At the r2SCAN+rVV10 level, Ge:ZrO2, tetragonal P42/nmc, 6.25% cation-site substitution, dopants ordered into adjacent cation planes in turn perpendicular to the polar-phase b axis (stress-free, Zr30Ge2O64 cell) shows an average Bader charge per Ge atom of 2.49 e, an average Bader charge per Zr atom of 2.70 e and an average Bader charge per O atom of -1.34 e.